First-principles data

TaV2Fe3 (P4/mmm), (101) surface, 10.7 Å film by mBEEF → electronic density of states near the Fermi level (within about 0.2 eV) 0.617 states/eV per atom
Zr4Mg3(0001) surface (P6_3/m), 7.5 Å thin film by DFT (r2SCAN) → electronic density of states near the Fermi level (within about 0.2 eV) 0.996 states/eV per atom
PdZn5 (Amm2), (110) surface, 4.6 Å film by DFT (PBEsol) (remark: doubtful) → electronic density of states near the Fermi level (within about 0.2 eV) 0.367 states/eV per atom
AgAu3(100) surface (I4/mmm), 6.1 Å thin film by r2SCAN+SOC → electronic density of states near the Fermi level (within about 0.2 eV) 0.260 states/eV per atom
Pd8Rh (I4/mmm) by DFT (PBEsol) → electronic density of states near the Fermi level (within about 0.2 eV) 2.136 states/eV per atom, polycrystalline shear modulus in the Voigt-Reuss-Hill approximation 62.76 GPa, E_VRH 171.5 GPa, elastic constant C11 313.5 GPa, elastic constant C12 140.4 GPa, elastic constant C13 187.6 GPa
USiS (P4/nmm), (100) surface, 7.4 Å film by DFT (r2SCAN) → electronic density of states near the Fermi level (within about 0.2 eV) 0.486 states/eV per atom, near-EF spin polarization 77.55 %, largest local magnetic moment (spin contribution) 2.279 μB
Sn2AuCo3(10-10) surface (P-3m1), 11.2 Å thin film by DFT (PBEsol) → electronic density of states near the Fermi level (within about 0.2 eV) 0.932 states/eV per atom, near-EF spin polarization -40.41 %, largest local magnetic moment (spin contribution) 1.390 μB
HfTi2Al2, (100) film, about 7 Å thick (on the ordered crystal's own axes) by WC → electronic density of states near the Fermi level (within about 0.2 eV) 1.242 states/eV per atom
Ga2PdCaGe(100) surface (I4mm), 8.2 Å thin film by DFT (PBEsol) → electronic density of states near the Fermi level (within about 0.2 eV) 0.328 states/eV per atom
Zn3CuSr(100) surface (Cmcm), 6.0 Å thin film by r2SCAN+D3(BJ) → electronic density of states near the Fermi level (within about 0.2 eV) 0.465 states/eV per atom
Ga4Eu (I4/mmm) by HISS → electronic density of states near the Fermi level (within about 0.2 eV) 0.153 states/eV per atom, near-EF spin polarization 9.50 %, largest local magnetic moment (spin contribution) 6.988 μB
CeFe2P2 (I4/mmm), (100) surface, 7.6 Å film by mBEEF → electronic density of states near the Fermi level (within about 0.2 eV) 1.128 states/eV per atom
Rh2Cr2C, (10-11) slab, ~9 Å thick, indexed on the ordered crystal's axes, outermost Cr replaced by Mo by DFT (r2SCAN) → electronic density of states near the Fermi level (within about 0.2 eV) 0.955 states/eV per atom
CuMgSb(10-10) surface (P6_3mc), 11.2 Å thin film by DFT (r2SCAN) → electronic density of states near the Fermi level (within about 0.2 eV) 0.160 states/eV per atom
PdAl2, (110) film, about 15 Å thick, with Si for the outermost Al by DFT (r2SCAN) → electronic density of states near the Fermi level (within about 0.2 eV) 0.444 states/eV per atom
GaMg2(0001) surface (P6_3/mmc), 21.6 Å thin film by hybrid DFT (HSE06) → electronic density of states near the Fermi level (within about 0.2 eV) 0.320 states/eV per atom
NbZnGa (P4/nmm), (100) surface, 5.5 Å film by DFT (PBEsol) (remark: doubtful) → electronic density of states near the Fermi level (within about 0.2 eV) 0.691 states/eV per atom
Pd4Rh(10-11) surface (R-3m), 4.7 Å thin film by GAM (remark: doubtful: the average over energy may be far from the value at the Fermi level itself, and can even change the other way) → electronic density of states near the Fermi level (within about 0.2 eV) 2.142 states/eV per atom
Ag3PtMg2O6, (010) slab, ~14 Å thick ({11-20} of the parent hexagonal lattice), outermost Mg replaced by Sr by DFT (r2SCAN) → electronic density of states near the Fermi level (within about 0.2 eV) 0.556 states/eV per atom
Zn2PdMg4, (0001) slab, ~7 Å thick, indexed on the ordered crystal's axes, outermost Mg replaced by Cd by DFT (PBEsol) → electronic density of states near the Fermi level (within about 0.2 eV) 0.409 states/eV per atom
Sc5PSe4 (I4/m) by DFT (PBEsol) → electronic density of states near the Fermi level (within about 0.2 eV) 0.505 states/eV per atom, polycrystalline shear modulus in the Voigt-Reuss-Hill approximation 48.52 GPa, E_VRH 123.3 GPa, elastic constant C11 177.1 GPa, elastic constant C12 52.47 GPa, elastic constant C13 32.55 GPa
Cu2SiSe3 (Imm2) by DFT (r2SCAN) → electronic density of states near the Fermi level (within about 0.2 eV) 0.074 states/eV per atom
Mg2LaPd (Cmcm), (110) surface, 11.9 Å film by optB88-vdW → electronic density of states near the Fermi level (within about 0.2 eV) 0.759 states/eV per atom
Ir3Ru (P6_3/mmc) by DFT (r2SCAN) → electronic density of states near the Fermi level (within about 0.2 eV) 1.057 states/eV per atom
Al2Cu2Co(110) surface (I4mm), 6.3 Å thin film by DFT (r2SCAN) → electronic density of states near the Fermi level (within about 0.2 eV) 0.405 states/eV per atom, largest local magnetic moment (spin contribution) 1.539 μB
Al7Ag3 (C2/m) by hybrid DFT (HSE06) → electronic density of states near the Fermi level (within about 0.2 eV) 0.266 states/eV per atom
PdSr2(100) surface (I4/mcm), 3.7 Å thin film by r2SCAN+D3(BJ)-ATM → electronic density of states near the Fermi level (within about 0.2 eV) 0.580 states/eV per atom
AlZnPdBa(11-20) surface (R3m), 4.4 Å thin film by DFT (r2SCAN) → electronic density of states near the Fermi level (within about 0.2 eV) 0.720 states/eV per atom
InZr2Mg(100) surface (I4/mmm), 4.4 Å thin film by r2SCAN+SOC → electronic density of states near the Fermi level (within about 0.2 eV) 1.521 states/eV per atom
IrLaMgGe2(100) surface (I-4m2), 8.3 Å thin film by r2SCAN+SOC → electronic density of states near the Fermi level (within about 0.2 eV) 0.570 states/eV per atom
YNiGa2 (Cmcm), (001) surface, 13.1 Å film by DFT (PBEsol) → electronic density of states near the Fermi level (within about 0.2 eV) 0.659 states/eV per atom
Nb2CP (P63/mmc), (11-20) surface, 8.2 Å film by DFT (r2SCAN) → electronic density of states near the Fermi level (within about 0.2 eV) 0.590 states/eV per atom